First-principles data

Crystal	Symmetry	System	Functional	Result
Ag5PS4Cl2	Amm2	conduction-band electrons	r²SCAN+SOC	Seebeck coefficient at 600 K (doping 1e+18 per cm³) -414 μV/K; Seebeck coefficient at 600 K (doping 1e+19 per cm³) -223 μV/K; Seebeck coefficient at 600 K (doping 1e+20 per cm³) -76 μV/K
RuO2 (ruthenium oxide)	P42/mnm	-	r2SCAN	mean phonon frequency (Ru) 249 cm-1; mean phonon frequency (O) 484 cm-1